{"formula": "TiSi₂", "sg": "Cmcm, orthorhombic", "case": "vacancy-mediated Os diffusion, substituting for Ti, with an Ti vacancy partner, cell setting a < c < b", "xc": "optB86b-vdW on r²SCAN geometries", "remark": "not checked against measurements", "solute–vacancy binding energy (positive = attractive) [eV]": 0.17}
{"formula": "Nb2N", "sg": "P-31m", "case": "Zn migration by the vacancy mechanism, on Nb's site, paired with a vacancy of Nb", "xc": "PBEsol on r²SCAN geometries", "remark": "not checked against measurements", "solute–vacancy binding energy (positive = attractive) [eV]": 0.16}
{"formula": "Mo3Si", "sg": "Pm-3n", "case": "Ag migration by the vacancy mechanism, on Mo's site, paired with a vacancy of Mo", "xc": "optB86b-vdW on r²SCAN geometries", "remark": "not checked against measurements", "solute–vacancy binding energy (positive = attractive) [eV]": 1.47}
{"formula": "RuSi", "sg": "Pm3̄m, cubic", "case": "vacancy-mediated La diffusion, on the Si sublattice, in a pair with one Si vacancy", "xc": "r2SCAN meta-GGA", "remark": "not checked against measurements", "solute–vacancy binding energy (positive = attractive) [eV]": 0.05}
{"formula": "NbN", "sg": "P-6m2", "case": "Y migration by the vacancy mechanism, on Nb's site, paired with a vacancy of Nb", "xc": "optB86b-vdW on r²SCAN geometries", "remark": "not checked against measurements", "solute–vacancy binding energy (positive = attractive) [eV]": 0.70}
{"formula": "ZrSi2", "sg": "Cmcm", "case": "Mo migration by the vacancy mechanism, on Zr's site, paired with a vacancy of Zr, axes c < a < b", "xc": "r2SCAN meta-GGA", "remark": "not checked against measurements", "solute–vacancy binding energy (positive = attractive) [eV]": 0.38}
{"formula": "Ta₂C", "sg": "P3̄m1, trigonal", "case": "vacancy-mediated Sn diffusion, on the Ta sublattice, in a pair with one Ta vacancy", "xc": "PBEsol on r²SCAN geometries", "remark": "not checked against measurements", "solute–vacancy binding energy (positive = attractive) [eV]": 1.23}
{"formula": "NiSi₂", "sg": "Fm3̄m, cubic", "case": "vacancy-mediated K diffusion, on the Si sublattice, in a pair with one Si vacancy", "xc": "r2SCAN meta-GGA", "remark": "not checked against measurements", "solute–vacancy binding energy (positive = attractive) [eV]": 1.97}
{"formula": "HfC", "sg": "Fm3̄m, cubic", "case": "vacancy-mediated Si diffusion, on the C sublattice, in a pair with one C vacancy", "xc": "optB86b-vdW on r²SCAN geometries", "remark": "not checked against measurements", "solute–vacancy binding energy (positive = attractive) [eV]": 0.13}
{"formula": "Ru₂Al₃", "sg": "I4/mmm, tetragonal", "case": "vacancy-mediated Mg diffusion, on the Al sublattice, in a pair with one Al vacancy", "xc": "optB86b-vdW on r²SCAN geometries", "remark": "not checked against measurements", "solute–vacancy binding energy (positive = attractive) [eV]": 0.12}
{"formula": "IrAl", "sg": "Pm3̄m, cubic", "case": "vacancy-mediated Si diffusion, on the Al sublattice, in a pair with one Al vacancy", "xc": "optB86b-vdW on r²SCAN geometries", "remark": "not checked against measurements", "solute–vacancy binding energy (positive = attractive) [eV]": 0.29}
{"formula": "TaN", "sg": "P6̄2m, hexagonal", "case": "vacancy-mediated Pd diffusion, on the Ta sublattice, in a pair with one Ta vacancy", "xc": "optB86b-vdW on r²SCAN geometries", "remark": "not checked against measurements; may not be converged with the cell's size", "solute–vacancy binding energy (positive = attractive) [eV]": 0.09}
{"formula": "ScAl", "sg": "Pm3̄m, cubic", "case": "vacancy-mediated Nb diffusion, on the Al sublattice, in a pair with one Al vacancy", "xc": "RPBE on r²SCAN geometries", "remark": "not checked against measurements", "solute–vacancy binding energy (positive = attractive) [eV]": -0.13}
{"formula": "Ti₂AlC", "sg": "P6₃/mmc, hexagonal", "case": "vacancy-mediated Ga diffusion, on the Al sublattice, in a pair with one Al vacancy", "xc": "RPBE on r²SCAN geometries", "remark": "not checked against measurements", "solute–vacancy binding energy (positive = attractive) [eV]": 0.07}
{"formula": "IrSi", "sg": "Pnma", "case": "Ca migration by the vacancy mechanism, on Si's site, paired with a vacancy of Si, axes b < a < c", "xc": "PBEsol on r²SCAN geometries", "remark": "not checked against measurements; may not be converged with the cell's size; the host rearranges differently round the pair and the lone vacancy", "solute–vacancy binding energy (positive = attractive) [eV]": 1.58}
{"formula": "IrO₂", "sg": "P4₂/mnm, tetragonal", "case": "vacancy-mediated Ag diffusion, on the Ir sublattice, in a pair with one Ir vacancy", "xc": "RPBE on r²SCAN geometries", "remark": "not checked against measurements; a structure wasn't relaxed in its final electronic state", "solute–vacancy binding energy (positive = attractive) [eV]": 0.08}
{"formula": "Ti5Si3", "sg": "P63/mcm", "case": "Ga migration by the vacancy mechanism, on Ti's site, paired with a vacancy of Ti", "xc": "RPBE on r²SCAN geometries", "remark": "not checked against measurements", "solute–vacancy binding energy (positive = attractive) [eV]": 0.24}
{"formula": "RuTi", "sg": "Pm-3m", "case": "Si migration by the vacancy mechanism, on Ti's site, paired with a vacancy of Ti", "xc": "RPBE on r²SCAN geometries", "remark": "not checked against measurements", "solute–vacancy binding energy (positive = attractive) [eV]": -0.02}
{"formula": "W₂C", "sg": "P3̄1m, trigonal", "case": "vacancy-mediated Fe diffusion, on the W sublattice, in a pair with one W vacancy", "xc": "PBEsol on r²SCAN geometries", "remark": "not checked against measurements", "solute–vacancy binding energy (positive = attractive) [eV]": 0.32}
{"formula": "TiC", "sg": "Fm3̄m, cubic", "case": "vacancy-mediated Sb diffusion, on the Ti sublattice, in a pair with one Ti vacancy", "xc": "PBEsol on r²SCAN geometries", "remark": "not checked against measurements", "solute–vacancy binding energy (positive = attractive) [eV]": 1.66}
{"formula": "TiN", "sg": "Fm-3m", "case": "Ca migration by the vacancy mechanism, on Ti's site, paired with a vacancy of Ti", "xc": "r2SCAN meta-GGA", "remark": "not checked against measurements", "solute–vacancy binding energy (positive = attractive) [eV]": 0.02}
{"formula": "Ni2Si", "sg": "Pnma", "case": "Hf migration by the vacancy mechanism, on Ni's site, paired with a vacancy of Ni, axes b < a < c", "xc": "optB86b-vdW on r²SCAN geometries", "remark": "not checked against measurements", "solute–vacancy binding energy (positive = attractive) [eV]": 0.39}
{"formula": "HfB2", "sg": "P6/mmm", "case": "Ti migration by the vacancy mechanism, on Hf's site, paired with a vacancy of Hf", "xc": "r2SCAN meta-GGA", "remark": "not checked against measurements; may not be converged with the cell's size", "solute–vacancy binding energy (positive = attractive) [eV]": 0.00}
{"formula": "Ni₂Al₃", "sg": "P3̄m1, trigonal", "case": "vacancy-mediated Sb diffusion, Sb substituting for Ni together with an Ni vacancy as the initial state, whose lowest-energy solute-vacancy complex places Sb on an Al site", "xc": "PBEsol on r²SCAN geometries", "remark": "not checked against measurements; may not be converged with the cell's size; the host rearranges differently round the pair and the lone vacancy", "solute–vacancy binding energy (positive = attractive) [eV]": 1.44}
{"formula": "TiB2", "sg": "P6/mmm", "case": "Mg migration by the vacancy mechanism, on Ti's site, paired with a vacancy of Ti", "xc": "r2SCAN meta-GGA", "remark": "not checked against measurements; may not be converged with the cell's size", "solute–vacancy binding energy (positive = attractive) [eV]": -0.27}
{"formula": "CuAl2", "sg": "I4/mcm", "case": "V migration by the vacancy mechanism, on Al's site, paired with a vacancy of Al", "xc": "optB86b-vdW on r²SCAN geometries", "remark": "not checked against measurements", "solute–vacancy binding energy (positive = attractive) [eV]": 0.54}
{"formula": "TaB₂", "sg": "P6/mmm, hexagonal", "case": "vacancy-mediated Mo diffusion, on the Ta sublattice, in a pair with one Ta vacancy", "xc": "RPBE on r²SCAN geometries", "remark": "not checked against measurements", "solute–vacancy binding energy (positive = attractive) [eV]": 0.02}
{"formula": "NiAl", "sg": "Pm-3m", "case": "La migration by the vacancy mechanism, on Al's site, paired with a vacancy of Al", "xc": "r2SCAN meta-GGA", "remark": "not checked against measurements; the host rearranges differently round the pair and the lone vacancy", "solute–vacancy binding energy (positive = attractive) [eV]": 1.93}
{"formula": "MoP", "sg": "P-6m2", "case": "Cd migration by the vacancy mechanism, on Mo's site, paired with a vacancy of Mo", "xc": "r2SCAN meta-GGA", "remark": "not checked against measurements; a structure wasn't relaxed in its final electronic state", "solute–vacancy binding energy (positive = attractive) [eV]": 0.33}
{"formula": "ZrC", "sg": "Fm3̄m, cubic", "case": "vacancy-mediated Rh diffusion, on the Zr sublattice, in a pair with one Zr vacancy", "xc": "r2SCAN meta-GGA", "remark": "not checked against measurements", "solute–vacancy binding energy (positive = attractive) [eV]": 1.96}
{"formula": "PtAl2", "sg": "Fm-3m", "case": "Ge migration by the vacancy mechanism, on Al's site, paired with a vacancy of Al", "xc": "RPBE on r²SCAN geometries", "remark": "not checked against measurements", "solute–vacancy binding energy (positive = attractive) [eV]": 0.16}
{"formula": "HfN", "sg": "Fm3̄m, cubic", "case": "vacancy-mediated Os diffusion, on the N sublattice, in a pair with one N vacancy", "xc": "optB86b-vdW on r²SCAN geometries", "remark": "not checked against measurements", "solute–vacancy binding energy (positive = attractive) [eV]": 0.05}